Relaxed structures from a DFT study of interstitial Na at the Cd core of the 30° Shockley partial in CdTe (F-43m)

They can include metastable forms and reference structures, such as a clean host or a free molecule. Learned potentials proposed many of the starting structures, and made any amorphous part.

The defect in the dipole's cell (Cd288NaTe288, charge +1), relaxed in r2SCAN:
577
Lattice="24.8616 -22.7179 1.0841 23.4425 22.7179 -1.3517 0 0 18.5481" pbc="T T T"
Cd 33.179 11.875 -0.687
Te 14.397 10.811 -0.646
Te 30.517 10.9 -0.56
Te 19.809 7.054 -0.474
Cd 30.527 8.082 -0.526
Te 22.477 10.841 -0.483
Cd 17.081 11.747 -0.54
Cd 25.151 11.8 -0.491
Te 17.12 14.616 -0.542
Te 25.173 14.639 -0.472
Cd 19.817 15.537 -0.477
Cd 27.851 15.613 -0.52
Te 27.883 7.091 -0.444
Cd 22.482 7.996 -0.435
Te 19.882 18.392 -0.409
Te 27.898 18.445 -0.437
Cd 22.581 19.363 -0.39
Te 25.297 3.293 -0.309
Cd 27.936 4.265 -0.329
Te 22.88 -0.481 -0.101
Cd 25.528 0.468 -0.09
Te 30.856 -0.529 -0.041
Cd 17.451 0.37 -0.036
Te 20.363 -4.251 0.136
Te 28.432 -4.267 0.099
Cd 23.02 -3.313 0.079
Cd 31.113 -3.383 0.164
Cd 33.376 0.586 0.183
Te 17.77 -8.035 0.333
Te 33.91 -8.041 0.269
Te 36.634 -4.233 0.306
Cd 15.047 -3.247 0.341
Cd 36.81 0.582 0.349
Cd 36.598 -7.13 0.369
Cd 12.421 -7.075 0.599
Cd 39.339 -3.359 0.589
Te 9.741 -8.033 0.714
Te 12.403 -4.282 0.68
Cd 7.139 -3.283 0.833
Te 39.43 -0.459 0.814
Te 47.585 -0.507 0.833
Cd 44.95 0.466 0.866
Te 7.231 -0.451 0.953
Cd 4.597 0.499 1.072
Cd 39.86 4.32 1.183
Te 4.864 3.332 1.31
Cd 7.59 4.25 1.329
Te 39.9 7.12 1.349
Te 37.172 3.306 1.377
Te 7.648 7.104 1.442
Te 13.118 3.176 1.621
Cd 10.367 7.969 1.563
Cd 34.533 8.133 1.604
Te 34.534 10.935 1.621
Cd 13.066 11.767 1.667
Cd 15.777 4.162 1.799
Te 15.758 7.03 1.751
Te 31.891 7.138 1.791
Cd 18.436 7.968 1.838
Te 18.439 10.829 1.785
Te 26.501 10.865 1.828
Cd 21.122 11.766 1.833
Cd 29.166 11.841 1.765
Te 21.155 14.616 1.844
Te 29.181 14.666 1.793
Cd 23.839 15.575 1.85
Cd 31.887 4.331 1.885
Te 23.855 7.075 1.892
Cd 26.517 8.033 1.873
Te 23.896 18.418 1.925
Cd 26.584 19.399 1.889
Cd 13.594 0.305 1.99
Te 21.263 3.296 1.959
Te 29.29 3.285 1.997
Cd 23.922 4.237 1.999
Te 26.877 -0.498 2.247
Cd 21.514 0.469 2.202
Te 18.879 -0.489 2.277
Cd 29.515 0.466 2.273
Cd 24.389 -18.447 2.415
Te 24.384 -4.264 2.402
Cd 27.05 -3.335 2.407
Te 35.003 -0.442 2.371
Te 21.692 -19.427 2.474
Te 24.461 -15.613 2.509
Cd 27.153 -14.662 2.492
Te 27.171 -11.819 2.525
Te 21.779 -8.041 2.541
Te 29.851 -8.04 2.517
Cd 24.45 -7.1 2.494
Te 32.501 -4.275 2.497
Cd 19.01 -3.312 2.461
Cd 35.167 -3.335 2.55
Cd 19.149 -14.642 2.581
Te 35.24 -11.875 2.639
Te 19.133 -11.825 2.642
Cd 21.811 -10.868 2.556
Cd 29.859 -10.893 2.551
Cd 32.54 -7.145 2.585
Te 16.373 -4.289 2.625
Te 37.945 -8.068 2.698
Cd 16.424 -7.096 2.66
Cd 13.774 -10.85 2.821
Te 13.757 -8.045 2.898
Cd 40.638 -7.159 2.851
Te 40.686 -4.277 2.91
Cd 8.413 -7.075 3.041
Cd 43.413 -3.412 2.996
Cd 11.127 -3.279 3.025
Te 8.442 -4.259 3.133
Cd 41.018 0.511 3.131
Te 43.58 -0.546 3.17
Te 11.19 -0.478 3.331
Cd 8.581 0.531 3.252
Te 3.262 -0.477 3.383
Cd 0.618 0.479 3.428
Na 37.728 1.094 3.447
Te 41.097 3.312 3.532
Te 8.944 3.342 3.656
Cd 38.592 8.1 3.681
Cd 35.825 4.333 3.758
Cd 11.715 4.17 3.867
Te 11.696 7.04 3.906
Te 35.923 7.123 3.868
Cd 33.178 11.875 3.947
Te 14.404 10.821 3.999
Cd 14.394 7.942 4.067
Cd 30.525 8.074 4.116
Te 30.517 10.893 4.078
Cd 17.086 11.759 4.098
Cd 25.151 11.802 4.149
Te 17.118 14.627 4.09
Cd 27.85 15.616 4.119
Te 17.212 3.275 4.163
Te 33.26 3.307 4.2
Te 19.813 7.064 4.17
Te 27.88 7.086 4.193
Cd 22.487 8.001 4.207
Te 22.476 10.845 4.156
Te 25.173 14.64 4.166
Cd 19.816 15.543 4.163
Te 19.88 18.399 4.233
Te 27.897 18.447 4.198
Cd 22.58 19.368 4.248
Te 25.299 3.291 4.33
Cd 19.878 4.216 4.268
Cd 27.941 4.259 4.311
Te 14.909 -0.507 4.501
Te 22.877 -0.487 4.534
Te 30.905 -0.52 4.593
Cd 17.53 0.465 4.601
Cd 25.521 0.465 4.555
Te 25.698 -19.406 4.727
Cd 28.402 -18.447 4.717
Te 28.42 -4.271 4.737
Cd 23.024 -3.318 4.717
Cd 33.498 0.527 4.666
Cd 20.382 -18.443 4.783
Te 28.481 -15.604 4.808
Cd 23.135 -14.658 4.828
Cd 31.185 -14.683 4.85
Cd 25.823 -10.882 4.841
Te 25.802 -8.042 4.816
Cd 28.479 -7.119 4.827
Te 20.371 -4.268 4.778
Cd 31.094 -3.369 4.795
Te 20.445 -15.621 4.895
Te 23.141 -11.825 4.872
Te 31.207 -11.827 4.872
Te 33.91 -8.062 4.91
Cd 20.431 -7.092 4.863
Te 36.6 -4.217 4.897
Cd 15.031 -3.284 4.944
Cd 17.799 -10.869 4.969
Cd 33.909 -10.938 4.96
Te 17.769 -8.056 4.971
Cd 36.589 -7.113 4.994
Te 15.119 -11.814 5.121
Cd 12.422 -7.087 5.234
Cd 39.317 -3.43 5.243
Te 12.398 -4.285 5.339
Te 9.74 -8.033 5.351
Cd 7.141 -3.286 5.462
Te 39.576 -0.518 5.514
Te 47.564 -0.502 5.463
Cd 44.924 0.469 5.514
Te 7.248 -0.453 5.577
Cd 4.612 0.5 5.707
Cd 12.501 0.298 5.832
Te 4.874 3.332 5.946
Cd 39.911 4.367 5.913
Cd 7.607 4.243 5.988
Te 39.917 7.161 5.997
Te 37.223 3.406 6.144
Te 7.653 7.098 6.088
Te 13.031 3.166 6.188
Cd 10.376 7.948 6.247
Cd 34.547 8.094 6.192
Te 34.541 10.904 6.235
Cd 13.058 11.779 6.303
Te 15.734 6.966 6.394
Te 31.902 7.113 6.417
Te 18.428 10.81 6.42
Cd 29.165 11.838 6.401
Te 29.177 14.662 6.43
Cd 15.741 4.067 6.456
Cd 31.922 4.301 6.527
Te 23.86 7.074 6.53
Cd 18.402 7.944 6.476
Cd 26.522 8.029 6.512
Te 26.501 10.862 6.465
Cd 21.11 11.757 6.471
Te 21.15 14.61 6.48
Cd 23.834 15.574 6.486
Cd 26.585 19.4 6.527
Cd 37.303 0.661 6.632
Te 21.275 3.293 6.603
Te 29.31 3.283 6.631
Cd 23.933 4.236 6.64
Te 23.896 18.418 6.56
Cd 21.53 0.465 6.845
Te 18.893 -0.484 6.911
Te 26.892 -0.495 6.882
Cd 29.536 0.463 6.896
Cd 24.376 -18.448 7.042
Te 24.384 -4.26 7.044
Cd 27.049 -3.331 7.047
Te 34.871 -0.532 7.016
Te 21.675 -19.422 7.092
Te 24.454 -15.614 7.14
Cd 27.147 -14.664 7.125
Cd 24.451 -7.095 7.132
Te 32.487 -4.283 7.127
Cd 18.998 -3.311 7.082
Cd 19.168 -14.624 7.229
Te 27.166 -11.821 7.158
Cd 21.817 -10.859 7.196
Cd 29.854 -10.898 7.184
Te 21.781 -8.033 7.183
Te 29.843 -8.046 7.151
Cd 32.529 -7.15 7.214
Cd 35.179 -3.424 7.203
Te 35.242 -11.889 7.29
Te 19.14 -11.81 7.283
Te 37.937 -8.058 7.328
Cd 16.424 -7.085 7.288
Te 16.363 -4.282 7.256
Cd 13.773 -10.857 7.451
Te 13.76 -8.051 7.532
Cd 40.638 -7.175 7.495
Te 40.692 -4.298 7.558
Cd 43.411 -3.389 7.635
Cd 8.407 -7.076 7.679
Cd 11.087 -3.222 7.655
Te 8.426 -4.263 7.771
Te 43.596 -0.533 7.828
Cd 41.021 0.541 7.839
Cd 8.645 0.423 7.893
Te 3.262 -0.476 8.01
Cd 0.616 0.479 8.053
Te 11.233 -0.492 8.156
Te 41.173 3.335 8.204
Te 8.926 3.278 8.306
Cd 38.594 8.124 8.33
Cd 11.699 4.027 8.528
Cd 35.839 4.408 8.492
Te 35.91 7.194 8.511
Te 11.704 6.946 8.561
Te 14.394 10.815 8.631
Cd 33.185 11.863 8.559
Cd 14.373 7.934 8.689
Cd 30.538 8.068 8.739
Te 30.522 10.888 8.707
Cd 17.08 11.744 8.733
Te 17.119 14.612 8.729
Te 17.198 3.224 8.806
Te 33.289 3.297 8.844
Te 19.807 7.054 8.799
Te 27.891 7.082 8.828
Cd 22.48 7.997 8.838
Te 22.474 10.842 8.79
Cd 25.148 11.802 8.783
Te 25.171 14.64 8.801
Cd 19.813 15.543 8.798
Cd 27.848 15.616 8.754
Te 27.896 18.447 8.837
Cd 19.847 4.202 8.892
Cd 27.959 4.253 8.944
Te 19.879 18.398 8.866
Cd 22.579 19.366 8.884
Te 14.867 -0.558 8.965
Te 25.314 3.291 8.969
Te 22.895 -0.479 9.179
Te 30.889 -0.517 9.243
Cd 17.451 0.368 9.237
Cd 25.548 0.465 9.2
Cd 28.398 -18.448 9.345
Cd 33.486 0.509 9.327
Te 25.692 -19.404 9.353
Cd 20.43 -18.424 9.433
Te 28.476 -15.603 9.441
Te 20.366 -4.25 9.411
Te 28.425 -4.27 9.375
Cd 31.098 -3.364 9.433
Cd 23.023 -3.311 9.358
Te 20.468 -15.603 9.538
Cd 31.176 -14.675 9.482
Cd 23.155 -14.646 9.468
Te 23.152 -11.815 9.509
Te 31.204 -11.82 9.507
Cd 25.833 -10.875 9.479
Te 25.807 -8.036 9.453
Te 33.908 -8.047 9.544
Cd 20.433 -7.074 9.502
Cd 28.484 -7.116 9.465
Cd 33.902 -10.919 9.591
Cd 17.805 -10.849 9.608
Te 17.77 -8.036 9.607
Cd 36.595 -7.122 9.64
Te 36.615 -4.225 9.552
Cd 15.047 -3.25 9.612
Te 15.124 -11.789 9.76
Cd 12.421 -7.08 9.866
Cd 39.329 -3.402 9.878
Te 9.744 -8.044 9.977
Te 12.403 -4.287 9.951
Cd 7.137 -3.28 10.106
Te 39.565 -0.504 10.105
Te 47.594 -0.506 10.104
Te 7.228 -0.449 10.226
Cd 44.96 0.47 10.152
Cd 4.594 0.501 10.344
Cd 39.957 4.401 10.549
Te 4.861 3.334 10.581
Cd 7.589 4.251 10.603
Te 39.933 7.194 10.639
Te 7.647 7.106 10.717
Te 37.248 3.528 10.813
Cd 10.366 7.972 10.839
Cd 34.538 8.145 10.834
Cd 37.246 0.778 10.867
Te 13.117 3.176 10.894
Te 34.536 10.947 10.875
Cd 13.063 11.779 10.942
Te 15.758 7.031 11.025
Cd 29.171 11.839 11.029
Cd 15.775 4.163 11.072
Cd 31.932 4.313 11.139
Te 31.907 7.126 11.053
Cd 18.436 7.969 11.111
Cd 26.521 8.034 11.138
Te 18.439 10.829 11.059
Te 26.504 10.866 11.098
Cd 21.12 11.767 11.107
Te 21.154 14.618 11.116
Te 29.183 14.665 11.062
Cd 23.838 15.577 11.124
Te 21.265 3.299 11.23
Te 23.858 7.078 11.162
Te 23.895 18.42 11.198
Cd 26.583 19.401 11.164
Cd 13.594 0.305 11.261
Te 29.325 3.287 11.275
Cd 23.924 4.24 11.265
Te 18.882 -0.485 11.55
Te 26.924 -0.484 11.534
Cd 21.518 0.473 11.474
Cd 29.574 0.471 11.568
Te 21.708 -19.42 11.739
Cd 24.401 -18.442 11.685
Te 24.399 -4.25 11.68
Cd 19.013 -3.307 11.735
Cd 27.065 -3.322 11.687
Te 34.929 -0.489 11.658
Te 24.469 -15.607 11.78
Cd 27.16 -14.657 11.765
Te 27.175 -11.813 11.798
Cd 29.863 -10.888 11.824
Cd 21.83 -10.847 11.832
Te 21.792 -8.021 11.816
Te 29.852 -8.035 11.791
Cd 24.463 -7.085 11.77
Te 32.502 -4.267 11.765
Cd 35.188 -3.389 11.839
Cd 19.185 -14.603 11.867
Te 35.24 -11.871 11.917
Te 19.152 -11.791 11.919
Cd 16.427 -7.09 11.932
Cd 32.539 -7.138 11.855
Te 16.376 -4.283 11.898
Te 37.939 -8.054 11.976
Cd 13.777 -10.842 12.092
Cd 40.642 -7.173 12.129
Te 13.76 -8.038 12.169
Te 40.701 -4.297 12.187
Cd 8.416 -7.078 12.303
Cd 43.421 -3.38 12.271
Cd 11.127 -3.28 12.295
Te 8.443 -4.261 12.402
Cd 41.005 0.516 12.421
Te 43.601 -0.526 12.45
Cd 8.579 0.532 12.526
Te 11.188 -0.477 12.601
Te 3.264 -0.476 12.658
Cd 0.621 0.48 12.704
Te 41.184 3.316 12.834
Te 8.942 3.342 12.93
Cd 38.603 8.146 12.971
Cd 11.714 4.171 13.141
Cd 35.863 4.483 13.121
Te 11.696 7.041 13.181
Te 35.906 7.263 13.156
Cd 33.179 11.884 13.204
Cd 14.393 7.944 13.34
Te 14.403 10.823 13.271
Te 30.521 10.897 13.343
Te 17.212 3.278 13.435
Te 19.814 7.067 13.443
Cd 30.533 8.078 13.369
Te 22.479 10.847 13.428
Cd 17.087 11.755 13.375
Cd 25.154 11.803 13.419
Te 17.12 14.621 13.37
Te 25.176 14.641 13.438
Cd 19.816 15.544 13.436
Cd 27.854 15.615 13.389
Te 33.304 3.388 13.499
Cd 19.877 4.22 13.538
Te 27.885 7.095 13.46
Cd 22.488 8.004 13.477
Te 19.882 18.398 13.503
Te 27.899 18.446 13.471
Cd 22.58 19.368 13.523
Te 25.301 3.298 13.597
Cd 27.94 4.27 13.561
Te 14.908 -0.504 13.772
Te 22.886 -0.478 13.805
Cd 25.53 0.472 13.82
Te 30.985 -0.49 13.913
Cd 17.529 0.468 13.872
Cd 33.555 0.625 13.92
Te 25.704 -19.403 14
Cd 28.407 -18.443 13.991
Te 28.454 -4.246 14.016
Cd 23.032 -3.308 13.992
Cd 20.435 -18.428 14.068
Te 28.486 -15.598 14.082
Cd 31.188 -14.675 14.125
Cd 23.161 -14.641 14.104
Te 23.16 -11.808 14.147
Te 31.21 -11.818 14.147
Cd 25.841 -10.864 14.116
Te 25.821 -8.023 14.091
Cd 20.442 -7.077 14.138
Cd 28.498 -7.097 14.105
Te 20.379 -4.255 14.053
Cd 31.134 -3.35 14.082
Te 20.476 -15.604 14.173
Cd 33.911 -10.925 14.237
Cd 17.814 -10.843 14.247
Te 17.779 -8.032 14.247
Te 33.912 -8.046 14.184
Te 36.601 -4.195 14.203
Cd 15.031 -3.28 14.217
Cd 36.589 -7.098 14.28
Te 15.131 -11.77 14.4
Cd 12.424 -7.081 14.506
Cd 39.327 -3.43 14.505
Te 9.741 -8.024 14.618
Te 12.399 -4.279 14.611
Cd 7.143 -3.289 14.734
Te 39.641 -0.536 14.733
Te 47.578 -0.504 14.744
Cd 44.938 0.468 14.787
Te 7.248 -0.455 14.851
Cd 4.613 0.501 14.982
Cd 12.499 0.298 15.102
Te 4.875 3.333 15.222
Cd 39.98 4.404 15.167
Cd 37.378 0.868 15.328
Cd 7.607 4.245 15.263
Te 39.943 7.197 15.272
Te 37.247 3.597 15.443
Te 7.654 7.101 15.363
Te 13.031 3.166 15.461
Cd 10.377 7.951 15.521
Cd 34.522 8.167 15.483
Te 34.531 10.966 15.521
Cd 13.061 11.78 15.576
Cd 15.742 4.067 15.73
Te 15.736 6.966 15.666
Te 31.891 7.146 15.695
Te 18.431 10.81 15.697
Te 26.505 10.866 15.737
Cd 21.113 11.756 15.745
Cd 29.171 11.838 15.669
Te 29.18 14.663 15.702
Cd 31.881 4.338 15.788
Te 23.861 7.079 15.801
Cd 18.404 7.944 15.751
Cd 26.524 8.034 15.78
Te 21.153 14.609 15.752
Cd 23.837 15.573 15.76
Te 23.898 18.416 15.834
Cd 26.587 19.398 15.8
Te 21.273 3.298 15.873
Te 29.285 3.302 15.899
Cd 23.93 4.242 15.906
Cd 21.526 0.47 16.111
Te 18.891 -0.478 16.183
Te 26.894 -0.487 16.151
Cd 29.529 0.49 16.16
Cd 24.4 -18.441 16.323
Te 24.396 -4.251 16.317
Cd 27.061 -3.324 16.319
Te 21.708 -19.423 16.379
Te 24.47 -15.605 16.418
Cd 27.16 -14.649 16.401
Te 27.183 -11.804 16.434
Te 29.874 -8.013 16.427
Cd 24.463 -7.086 16.406
Te 32.561 -4.214 16.411
Cd 18.999 -3.305 16.355
Cd 19.194 -14.601 16.499
Cd 29.87 -10.869 16.459
Cd 21.833 -10.846 16.469
Te 21.792 -8.021 16.457
Cd 32.56 -7.094 16.489
Te 16.363 -4.272 16.53
Cd 35.257 -3.318 16.534
Te 35.15 -0.366 16.495
Te 35.243 -11.885 16.564
Te 19.155 -11.79 16.558
Te 37.941 -8.056 16.604
Cd 16.427 -7.074 16.564
Cd 13.777 -10.835 16.731
Te 13.762 -8.032 16.81
Cd 40.641 -7.168 16.771
Te 40.696 -4.293 16.83
Cd 43.419 -3.389 16.906
Cd 11.088 -3.22 16.93
Cd 8.412 -7.078 16.953
Te 8.428 -4.264 17.045
Te 43.596 -0.536 17.099
Cd 40.987 0.466 17.106
Cd 8.646 0.422 17.166
Te 3.266 -0.478 17.288
Cd 0.62 0.478 17.334
Te 11.234 -0.491 17.429
Te 41.183 3.282 17.452
Te 8.926 3.277 17.579
Cd 38.601 8.132 17.602
Cd 35.766 4.497 17.741
Cd 11.699 4.026 17.801
Te 11.705 6.945 17.833
Te 35.893 7.261 17.795
Cd 14.375 7.931 17.962
Te 17.199 3.225 18.08
Te 33.236 3.345 18.119
Te 14.867 -0.555 18.242
Cd 19.849 4.202 18.168
Te 25.698 -19.406 18.639
Cd 28.402 -18.446 18.624
Cd 20.427 -18.437 18.703
Te 28.478 -15.601 18.718
Cd 23.153 -14.65 18.742
Te 25.812 -8.036 18.727
Cd 28.489 -7.115 18.739
Te 20.467 -15.615 18.809
Cd 31.177 -14.672 18.756
Te 23.153 -11.818 18.784
Te 31.205 -11.816 18.781
Cd 25.835 -10.876 18.754
Cd 20.433 -7.075 18.776
Cd 33.903 -10.914 18.863
Cd 17.807 -10.848 18.882
Te 15.125 -11.783 19.036
